Simulation summary

Cu4La3Ge2 (#12) by r²SCAN => shortest Cu–Ge bond length 2.49 Å, shortest Cu–Cu distance 2.51 Å, shortest La–Cu bond length 3.17 Å